Crystal & Space group & System & Functional & Remark & Result \\
\hline
gaseous BCl3(NH3) & - & name: amminetrichloroboron & binary-encounter-Bethe (BEB) theory on Hartree-Fock orbitals with an ωB97M-V threshold & this method missed its lab check & maximum total EI cross section 14.1 Å² \\
gas-phase protolysis Mo((CH3)3CN)2Cl2 + HCOOH → Mo((CH3)3CN)2(HCOO)Cl + HCl & - & - & PW6B95-D3(BJ)//ωB97X-D3(BJ) & the same calculation in ωB97M-V missed its lab check on activation energies; the saddle lies below the separated products; a lower saddle may exist & enthalpy of the singlet transition state relative to the separated reactants at 298 K 23.1 kJ/mol \\
Mo(110), with half a layer of O in threefold hollows (2×1) & - & C atom (bonded to 2 H and 2 C; one of 2 alike) of intact adsorbed tricarbonyl(1,3-cyclohexadiene)ruthenium, coverage 0.89 per nm² & r2SCAN on r2SCAN+rVV10 geometries & a bond of the surface opens; the hole is probably overscreened in this small cell; a charge-transfer final state, so the main line may lie higher & Bader charge of C with the core hole (hole charge included) -1.06 e; core-hole-induced increase in the adsorbate's Bader electron count (overestimates CT) 0.79 \\
gas-phase protolytic ligand exchange between Al(CH3)2Cl and (CH3)2NNH2 forming Al(CH3N(CH3)NH)(CH3)Cl and CH4 & - & - & ωB97M-V//ωB97X-D3(BJ) & - & Eckart tunneling coefficient of the highest-lying transition state at 100 °C 2.9; Eckart tunneling coefficient of the highest-lying transition state at 200 °C 2; Eckart tunneling coefficient of the highest-lying transition state at 300 °C 1.6; Eckart tunneling coefficient of the highest-lying transition state at 400 °C 1.4 \\
Ge (Fd-3m) with Ti on 0.781% of the Ge sites (3.4×10²⁰ cm⁻³) & - & periodic array of neutral dopants, at the undoped r2SCAN lattice, no spin-orbit coupling, conduction band edge taken at L & TASK on r2SCAN geometries & not checked against measurements & mean position above Ev of the Ti d level in the conduction band 1.07 eV; Ti d-band minimum in the conduction band (relative to EV) 0.74 eV; upper limit of the conduction-band Ti d level above the valence band maximum (VBM) 1.88 eV; Ti d-level occupancy (level in the CB) 0.0 %; Ti character of the Ti d level in the conduction band 64 % \\
wurtzite ZnO & P63mc & Cu on Zn's site next to a vacancy of Zn, net spin 2 μB at charge -1 and 1 μB at charge -2, in a metastable form at charge -1 & DD-r2SCAN & such values missed their lab check & lattice relaxation energy in charge state -1, starting from the relaxed structure of charge state -2 0.66 eV; Huang–Rhys factor for lattice relaxation after the charge-state change -2 → -1, evaluated in charge state -1 23; effective vibrational energy ħΩ of the charge -1 state along the -1/-2 configuration coordinate 23 meV; lattice relaxation energy in charge state -2, starting from the relaxed structure of charge state -1 0.84 eV; Huang–Rhys factor for lattice relaxation after the charge-state change -1 → -2, evaluated in charge state -2 26; effective vibrational energy ħΩ of the charge -2 state along the -1/-2 configuration coordinate 27 meV \\
monoclinic HfO2 & - & native O interstitial next to Hf-site Nb, charge 0, spin 1/2, about C1 symmetry, nucleus: O with 2 O at 2.03 to 2.28 Å and 3 Hf at 2.11 to 2.35 Å, part of the defect and with the most spin & HSE06 & this charge is never the stable one & oxygen-17 hyperfine interaction tensor eigenvalue closest to zero 38.1 MHz; principal component of A(¹⁷O) with the second-largest magnitude 38.8 MHz; principal component of A(¹⁷O) with the largest absolute value -250 MHz; core spin-polarisation contribution to A_iso(¹⁷O) 84.0 MHz \\
uncoated ZrN(100) substrate & - & ordered monolayer of the thiol C6H6S (R-SH → RS* + ½ H2, R = phenyl) & r2SCAN+rVV10 on rev-vdW-DF2 geometries & this kind of calculation missed its lab check & surface coverage that minimizes the energy per molecule (out of 3.18, 3.82 and 4.77) 3.18 molecules/nm² \\
Co(CO)3(NO)* → Co(CO)3* + NO* step on a mixed Co/Si-terminated CoSi(100) slab carrying 2.6 co-adsorbed N(CH3)2 per nm² & - & A = 1.17 nm² & harmonic transition-state theory on rev-vdW-DF2 & this method missed its lab check on clean surfaces' barriers; a pose with a barely broken bond is lower; an adsorbed state may be short-lived; it may split as it lands; the layer rearranges into a higher form than its reference, and a lower one may exist; no saddle, as the path falls straight to the products; may be too fast, as any rise to the separated fragments isn't counted & log10(kf/s⁻¹) at 200 °C 13.0; log10(kf/s⁻¹) at 300 °C 13.1; log10(kf/s⁻¹) at 400 °C 13.1 \\
Nb adatom at a close-packed Pt(100) step & - & - & transition-state theory on r2SCAN+rVV10 & this method missed its lab check on barriers; the adatom is metastable, as it's lower once it enters or rearranges the surface; the program warned about an electronic state & terrace hopping rate per path at 25 °C 6.9e-20 s⁻¹; terrace hopping rate per path at 100 °C 1.6e-13 s⁻¹; terrace hopping rate per path at 250 °C 3e-06 s⁻¹; terrace hopping rate per path at 400 °C 0.031 s⁻¹ \\
amorphous ternary oxide containing gallium and zinc in a mole ratio of 1 to 1 & - & Ga atom (neighbours O at 1.82, 1.83 and 1.93 Å; H at 1.63 Å; nearest metal Ga at 3.05 Å; 1.63 Å from the defect) at an O vacancy holding one H (charge +1; as H on metal; the missing O was bonded to 1 Ga and 2 Zn; nearest metals Ga at 1.7 Å, Zn at 2.0 Å, Zn at 2.2 Å, Zn at 2.9 Å and Zn at 3.8 Å) & HSE06 ΔSCF on r2SCAN geometries & not checked against measurements; a learned potential made the glass; without the cell's charged background, about 0.2 eV higher per unit of positive charge & Ga 2p core-level binding energy shift relative to the Ga average in the defect-free film 0.55 eV \\
amorphous SiO2 with 4.1 OH per nm² & - & reaction O-H* + O-POCl2* → (O)2POCl* + HCl (later ligand exchange; following O-H* + POCl3 → O-POCl2* + HCl; the grafted P is bonded to one O of the surface), 1.45 nm² cell & r2SCAN+rVV10 & this method missed its lab check on barriers; one patch of a glass that a learned potential made & barrier height 1.92 eV; reverse activation energy from the adsorbed products 1.88 eV \\
bare anatase TiO2(101) & - & ordered monolayer of the carboxylic acid C7H5F9O2 (R-COOH → RCOO* + H*, R = 1H,1H,2H,2H-perfluorohexyl, H* on a surface anion), 2.58 molecules per nm², 1 per cell & BEEF-vdW on rev-vdW-DF2 geometries & this kind of calculation missed its lab check; such changes were mostly too negative & ΔWF upon coating (vacuum-level offset, band bending not included) 0.11 eV \\
Si4O5N2 in the amorphous state & - & reaction Si-O + HBr → Si-Br + H-O of one molecule with one Si-O bond, at one Si–O–Si bridge of 94° chosen for a low-energy transition state and product, scissile bond 1.64 Å, 3 O and 1 N around the attacked Si, 2 Si around the leaving O & r2SCAN+rVV10 & a learned potential made the glass; rough, as the saddle's unstable mode wasn't resolved & zero-point correction to ETS, with the free gas and the empty glass as reference 0.11 eV \\
monoclinic Ga2O3 & - & Ga-site Li, charge 0, spin 1, on the Ga site with 4 O at a mean 1.84 Å, about C1 symmetry, nucleus: Ga with 4 O at 1.82 to 1.89 Å, 3.54 Å from the atom with the most spin & DD-PBE0 on HSE06 geometries & the isotropic part lacks core polarization & isotropic hf interaction constant a of ⁶⁹Ga -40.1 MHz; b(⁶⁹Ga) (axial hf term, A∥ = a + 2b) 0.68 MHz \\
a W vacancy near the interface of amorphous HfO2 on monolayer WSe2 & - & 3.2 Å into the monolayer WSe2 from interface 1, at a site bonded to 6 Se & TASK & one site in one model; the carrier is trapped on other atoms nearby; not converged with the cell's size; the same calculation in HSE06 missed its lab check & Hubbard U of the defect level, U_eff, with q = -2 as the middle charge state 0.41 eV \\
alpha-Al2O3 & - & interstitial H atom next to Al-site Hf, spin state with total moment 0 μB for defect charge +2 and 1 μB for defect charge +1, metastable form of the defect at charge +1 & HSE06 & one charge is never the lowest (negative U); the pair isn't bound at some charges & transition level ε(+2/+1) measured from the VBM 6.66 eV; transition level ε(+2/+1) measured down from the CBM 1.45 eV \\
substitutional Cl at the N site in an amorphous HfO2 stack between TiN(001) electrodes & - & site in the electrode's interface layer (interface 1), CN(Ti) = 5, 8.6×10¹³ cm⁻² & PBEsol & one site in one model; not checked against measurements & E_f(EF,electrode) relative to molecular Cl2 and molecular N2 1.33 eV \\
hafnon (HfSiO4) & - & Hf-site Cu, charge -2, spin 1/2, about C2v symmetry, nucleus: Si with 4 O at 1.62 to 1.64 Å, 3.51 Å from the atom with the most spin, mean of 2 alike & HSE06 & - & spin density integrated over the atom's Voronoi cell 0.003 electrons; s-projected spin magnetization within the atom's PAW sphere 0.001 electrons; net p-electron spin within the atom's projector augmented-wave sphere 0.002 electrons; d-orbital spin population in the atom's PAW sphere 0.001 electrons \\
Ni & Fm-3m & open step along [11-2] on the (111) surface, unreconstructed, one layer high, from the vicinal (354) surface with terraces 9.8 Å wide & LDA on rescaled PBEsol geometries & the same calculation in r2SCAN+rVV10 missed its lab check & step energy per repeat unit along the edge 903 meV; step line energy 215.3 meV/Å \\
Si(111) whose top-layer Si atoms each carry one H & - & etch step (*Si)SiI3 + I(g) → *Si• + SiI4(g) (I• breaking the last Si-Si back bond; once the site has reacted with 2 HI), cell area 1.15 nm² & r2SCAN+rVV10 & this method missed its lab check on barriers; its electronic state is in doubt; other bonds change too; semilocal DFT tends to lower or remove radicals' barriers; the path was followed in a higher electronic state; without the halogen atom's spin-orbit coupling & ΔETS (relative to the separated reactants) 0.56 eV \\
P42/nmc tetragonal polymorph of ZrO2 with 1.56% of the anion sites substituted by N and 1.56% by Cl & - & no applied stress or strain, modeled with a Zr32O62NCl cell & PBEsol & not checked against measurements; the tetragonal cell has distorted in this method & pseudocubic lattice parameter, shortest axis 5.108 Å; median of the three pseudocubic lattice parameters 5.122 Å; longest pseudocubic lattice constant 5.209 Å \\
3C-SiC & F-43m, No. 216 & C on the Si site next to Si-site B, 3C polytype, charge +1, Cs symmetry, local vibrational mode: the highest of 6, mainly a stretch of C-C & r2SCAN & the structure may be metastable in r2SCAN & ¹²C→¹³C isotope shift of the harmonic frequency for the defect's C atom -21.2 cm-1; harmonic isotopic shift Δν relative to ¹²C on ¹³C labeling of a single site 1.50 Å from the C of the defect -15.9 cm-1 \\
freestanding (10-10)-oriented film of wurtzite AlN (P63mc, 6 cation layers thick) & - & 3×2 cell, bare, 1 La_Al per 92 Å² cell, dopants in the outermost cation layer & r2SCAN+rVV10 & not checked against measurements; the k-mesh can miss a band edge & depth of the valence band maximum below the vacuum level of the face near the dopants 4.71 eV; energy from the valence band maximum to the vacuum level at the far face 5.81 eV; electron affinity (E_vac − EC), near-dopant face 1.80 eV; electron affinity χ on the far side of the film 2.90 eV; calculated band-gap energy (counting any surface states) 2.91 eV \\
diffusion of the pair of substitutional S and a vacancy on Ni sites along the coincidence interface of NiAl(110) with Ta-terminated WC-type TaN(0001) & - & 13:20 surface unit cells, twist angle 16.1°, in-plane strain in TaN of 1.5% and -0.6% & r2SCAN & this method missed its lab check; an idealized interface; a path might leave an antisite behind; a lower path may exist & migration barrier Em, [001] direction 4.06 eV; migration barrier Em, [1-10] direction 4.06 eV; migration barrier along the easiest direction, referenced to bulk 1.18 eV; migration barrier in the easiest direction minus the bulk's, plus the segregation energy -1.43 eV \\
bilayer of PtSSe (S-Pt-Se from the bottom) in AbC AcB stacking & - & stacking notation starts at the bottom, capitals mark anions & LDA & not checked against measurements & valence band edge referenced to the upper vacuum level -4.926 eV; energy of the conduction band bottom with the top-side vacuum level set to zero -4.367 eV \\
Ta(110) with 0.8 Br per nm² on its terrace & - & etch step *Ta + *Br → TaBr(g) (the Ta is an adatom, and takes Br from the terrace), 1.23 nm² cell & RPBE//r2SCAN+rVV10 & not checked against measurements; a higher saddle may lie on the way; the open-shell product is less sure & effective barrier including desorption, defined as the largest rise from any state to a later state 6.07 eV \\
Al2O3/Al0.25Ga0.75N(0001) interface & - & Ga atom (bonded to 4 N at 1.94 to 1.96 Å; 1.9 Å from the defect's centre; 1.6 Å into the Al0.25Ga0.75N from the interface at the N face (000-1) of Al0.25Ga0.75N) at an N dangling bond (backed by three Ga) (charge 0; spin moment 1 μB; 1.2 Å into the Al0.25Ga0.75N from the interface at the N face (000-1) of Al0.25Ga0.75N) in a stack & HSE06 ΔSCF & atoms' shifts narrowly missed their lab check; one small model of the interface; the glass has partly ordered; the mean of any spin-split line & Ga 2p XPS chemical shift relative to the average binding energy inside defect-free Al0.25Ga0.75N 0.24 eV \\
H interstitial near the Si2N2O–Si(001) interface & - & 2.7 Å into the Si from interface 1, bonded to 1 N at charge +1, bonded to 1 Si at charge -1, Fermi level at the VBM of Si, against H2 molecules & r2SCAN & one site in one model; its depth differs with its charge; not checked against measurements & ΔHf (q = +1) 0.46 eV \\
amorphous InGaZnO4 with 6.9 OH groups/nm² & - & C atom (in C6H17HfN2O; bonded to 2 H, N and C; C-N 1.49 Å, C-C 1.52 Å) of the adsorbed product of the step O-Hf(NEtMe)3* + H2O → O-Hf(NEtMe)2(OH)* + HNEtMe (earlier: Hf(NEtMe)4 binds at O-H and loses NEtMe as HNEtMe), adsorbate coverage of 0.86 per nm² & PBEsol ΔSCF on r2SCAN+rVV10 geometries & not checked against measurements; one small patch, and a learned potential made the glass; the surface is metastable, as it has a lower form; the product may have lower forms & C 1s CLS relative to C bonded to 2 H, one N and one C in an isolated Hf(NEtMe)4 molecule -0.68 eV \\
gas-phase dissociative electron attachment e⁻ + Fe(CO)4(NCMe) → Fe(CO)3(NCMe)⁻ (rearranged) + CO & - & NCMe: acetonitrile & PBE0-D3(BJ)//ωB97X-D3(BJ) & not checked against measurements; the double hybrid and the other functionals disagree & thermochemical threshold at 0 K -0.53 eV \\
amorphous In-Ga oxide (In:Ga = 1:1) & - & In atom (neighbours O at 2.06, 2.10 and 2.10 Å; H at 1.68 Å; nearest metal Ga at 3.39 Å; 1.68 Å from the defect) at interstitial H (charge -1; as H on metal; nearest metals In at 1.7 Å, Ga at 2.7 Å, In at 2.8 Å, Ga at 2.8 Å and Ga at 3.4 Å) & r2SCAN & such values missed their lab check, which had only other elements; a learned potential made the glass; usually not the lowest form at this charge & ¹¹⁵In nuclear quadrupole coupling constant (C_Q) -448 MHz; EFG asymmetry parameter η 0.18 \\